Calculated properties

Within DFT-HSE06, the S_Br⁰ defect in a sheet of ZrS2Br2 (30-atom cell) (remark: doubtful) is found to have an E_vac − E_CBM of 5.56 eV. MgYRh4Sb2 [R-3m, #166] was studied in MACE-MPA-0 (machine-learned potential), where its arithmetic mean of the Voigt and Reuss shear moduli equals 36.63 GPa, its VRH-averaged elastic modulus E equals 99.94 GPa, its elastic stiffness constant C11 equals 223.8 GPa, its elastic stiffness constant C12 equals 119.8 GPa, its elastic stiffness constant C13 equals 84.68 GPa and its elastic stiffness constant C33 equals 133.8 GPa. Cu2PSe4 (101) [I-42m, #121] (4.8 Å film) was studied in MS-B86bl, where its near-Fermi-level density of states (DOS, window half-width ≈ 0.2 eV) equals 0.629 states/eV per atom. Ba2Mn2CoNiP4 [C222] was studied in DFT-PBEsol, where its atomic volume equals 17.4 Å^3/atom. Within OFR2, the Y_Ca defect (next to 4 Ca and 12 Pd) in BaCa3Pd8 [P3m1, #156] (1 in 9) is found to have a near-Fermi-level density of states (DOS, window half-width ≈ 0.4 eV) of 0.417 states/eV per atom. Within r2SCAN+rVV10, ScAlO3 (010) [P21/m, #11] (11.3 Å film) is found to have a surface energy per unit area of 1.82 J m⁻². Within DFT-r2SCAN, the v_Ag⁰ defect in FrAg2CuSe2 [C2/m, #12] (24-atom cell) is found to have an average outward movement of the atoms coordinating the defect site of -0.036 Å and a largest host-atom relaxation distance of 0.133 Å. LaCoGe2 (001) [Cmcm, #63] (10.5 Å film) was studied in DFT-r2SCAN, where its electron work function equals 3.81 eV. The Fe_Ir defect in Ir2Rh7 [P-31m, #162] (1 in 6) was studied in HSEsol, where its near-Fermi-level density of states (DOS, window half-width ≈ 0.4 eV) equals 0.869 states/eV per atom, its spin polarisation near the Fermi level equals 5.73 %, its total spin moment m_s of the cell equals 3.649 μB and its maximum site-projected spin moment equals 3.730 μB. Within r2SCANh, the v_F⁰ defect (4-fold site) in CaF2 [P-62m, #189] (54-atom cell) is found to have a calculated width of the largest electronic gap close to E_F of 6.521 eV, a calculated E_gap (HOMO-LUMO) of 2.098 eV, a total spin moment m_s of the cell of 1 μB and a maximum site-projected spin moment of 0.067 μB. In experiments on undoped CaF2 (fluorite, Fm-3m), the band gap is 12.11 eV (298 K). Sr2CaAu2 [P4/mbm, #127] was studied in HISS, where its near-Fermi-level density of states (DOS, window half-width ≈ 0.4 eV) equals 0.483 states/eV per atom. Within OFR2, SnGe5C2 [Cm, #8] is found to have a near-Fermi-level density of states (DOS, window half-width ≈ 0.4 eV) of 0.052 states/eV per atom. Within TASK, the As_S defect (site 2 of 4) in In3Ga5Se4S4 [P1, #1] (1 in 8) (remark: doubtful: the moment doesn't fit the electron count, so bands are partly filled on this k-mesh) is found to have a total spin moment m_s of the cell of 0.775 μB and a maximum site-projected spin moment of 0.107 μB. AuAlS2 [P42/m, #84] was studied in MACE-MPA-0 (machine-learned potential), where its atomic volume equals 27.9 Å^3/atom. fcc Zr (110) (14.2 Å film) was studied in DFT-HSE06, where its near-Fermi-level density of states (DOS, window half-width ≈ 0.2 eV) equals 1.037 states/eV per atom. The Te_Br defect in a sheet of Sc2O2ClBr (1 in 4) was studied in DFT-r2SCAN (remark: doubtful), where its ionisation energy equals 6.51 eV. The Ti_Hf defect (site 1 of 3) in Hf5RuZn4 [P4/mmm, #123] (1 in 20) was studied in DFT-r2SCAN, where its ΔE_sub equals 0.04 eV. The (0001) surface of VMo4 [R-3m] (17.9 Å film) was studied in vdW-DF-cx, where its near-Fermi-level density of states (DOS, window half-width ≈ 0.2 eV) equals 0.743 states/eV per atom. β-NiAs2 (100) (9.5 Å film) was studied in DFT-r2SCAN, where its surface energy per unit area equals 1.32 J m⁻². Ni2Cu3Al3 (10-10) [P-62m, #189] (5.6 Å film) was studied in DFT-HSE06, where its calculated band gap equals 0.00 eV. Within optB88-vdW, a neutral H interstitial in HfTaSnSe6 [Cm] (27-atom cell) is found to have a near-Fermi-level density of states (DOS, window half-width ≈ 0.4 eV) of 0.234 states/eV per atom. Within AM05, Y substituting for Ta in Ta2O5 [Cmmm] (1 in 8) (remark: doubtful: it includes the strain energy of another functional's geometry) is found to have a ΔE_sub of 2.84 eV. Within r2SCAN+D3(BJ), the (11-20) surface of Cu3Al4 [R-3m] (4.2 Å film) is found to have an electron work function of 4.49 eV. Within DFT-r2SCAN, Mo substituting for V in Ti7V3Si6 [P-62m] (1 in 6) is found to have a near-Fermi-level density of states (DOS, window half-width ≈ 0.4 eV) of 0.651 states/eV per atom, a spin polarisation near the Fermi level of 4.42 % and a maximum site-projected spin moment of 1.300 μB.